Computed values

| Formula | Case | Method | Remark | Solution energy E_sol (gas-phase reference, negative = bound) [eV] |
|---|---|---|---|---|
| organosilica glass (SiCOH) with equimolar CH3 and Si (model composition Si22C22O33H66) | one H2O molecule, lowest-energy solute site in one amorphous cell, centred 2.72 Å from the nearest atom of the solute-free host, minimum solute–host separation r(H–O) = 2.14 Å | r2SCAN on r2SCAN+rVV10 geometries | not checked against measurements; the glass is a bond-switching model | -0.40 |